Calculated properties

Crystal, Functional, Remark, Result
MgGeO₃(110) (C2/c) covered by C(111) (Fd3̄m), r²SCAN+rVV10, -, smallest cross-interface atomic separation 1.39 Å
InSb(110) (F4̄3m) covered by NiS(022̄1) (R3m), r²SCAN+rVV10, this method failed a lab check: work of separation, work of separation 0.711 J m-2